Simulation summary

compound	symmetry	case	theory	remark	conduction-band effective mass [mₑ]	measured
CsAlSe2	Fd-3m	-	DFT (PBE)	-	0.17	-
PbZnTe2	R3m, #160	-	DFT (PBE)	-	0.42	-
willemite-II Si3N4	-	-	DFT (PBEsol)	-	0.60	Si3N4 (amorphous): electron mass 0.5 m_e (film, approximate value)
In7GaP6As2	Pm, #6	-	DFT-LDA	-	0.03	-
Zn2GeO3	P3m1, #156	-	rev-vdW-DF2	-	0.28	-
CaCd2P2	P-3m1, #164	-	PBE+D3	-	0.12	-
LiAlTe2	R3m, #160	-	DFT (PBEsol)	-	0.14	-
CSiO4	I41md	-	DFT (PBEsol)	-	0.48	-
orthorhombic CsPbBr3	-	+2% [100] uniaxial strain, lateral dimensions fixed	r2SCAN+rVV10	-	0.71	-
Pb2ZrSnO6	I4/m, #87	under 16 GPa	r2SCAN meta-GGA	-	0.31	-
Al3PAsSb	Imm2, #44	-	r2SCAN meta-GGA	doubtful	0.34	-
MgCdZnO3	P3m1, #156	-1.5% [1-100] uniaxial strain	GLLB-SC	-	0.26	-
InGaO3	Cm, #8	+1.6% [001] uniaxial strain, lateral dimensions fixed	DFT (PBEsol)	-	0.17	-
MnO	R-3m	-0.5% biaxial strain in the (0001) plane	r2SCAN meta-GGA	-	0.34	-
AlB3N3As	Pmm2, #25	-	optB88-vdW	-	0.58	-
SrCa2F6	I4/mmm, #139	-2% biaxial strain parallel to (001)	r2SCAN+D3(BJ)	-	0.63	-
SrCdBiF	P4/nmm	-	DFT (PBEsol)	-	0.07	-
InSc3O6	R3, #146	-	DFT (PBEsol)	-	0.58	-
YInN2	P3m1, #156	-	PW91	-	0.18	-
Mg3CdZn2O6	P3m1, #156	under 2.5 GPa	DFT (PBEsol)	-	0.30	-
In2GaP3	Cm	Cm order	PBE+D3	-	0.09	-
KBiTi2O6	C2/m	on the lattice of KBiZr2O6	PBEsol+U	-	1.70	-
BaSrHf2O6	P4/mmm, #123	-	DFT (PBEsol)	-	0.46	-
AlCdInO4	R3m, #160	-	DFT (PBE)	-	0.21	-